According to r2SCAN+rVV10, SnHf2Se6 in C2/m, monoclinic has a density ρ of 6.671 g/cc, an average nearest-neighbour interatomic distance of 2.658 angstrom, a lattice constant a of 16.86 angstrom, a unit-cell parameter b of 3.772 angstrom, a length of lattice vector c of 7.678 angstrom and a β angle of the conventional unit cell of 104.6 degrees.
According to DFT (PBEsol), TaTi2C in P6_3/mmc, hexagonal has a density ρ of 8.604 g/cc, an average nearest-neighbour interatomic distance of 2.309 angstrom, a lattice constant a of 2.969 angstrom, a length of lattice vector c of 14.60 angstrom and a mean Ta-site bond distance (CN = 12) of 2.982 angstrom.
According to DFT (PBEsol), InCd2NaSe4 in I-42m, tetragonal has a density ρ of 4.816 g/cc, an average nearest-neighbour interatomic distance of 2.631 angstrom, a lattice constant a of 6.300 angstrom, a length of lattice vector c of 11.79 angstrom and a mean Na-site bond distance (CN = 4) of 2.796 angstrom.
According to HSE06 hybrid DFT, CaSiF6 in R-3 (+2% uniaxial strain along [0001]) (remark: doubtful: the pseudopotential, basis or grid may have caused an error) has a density ρ of 2.523 g/cc. Measurements on unstrained CaSiF6 (phase not stated) find a density of 2.662 g/cm³ (290.7 K).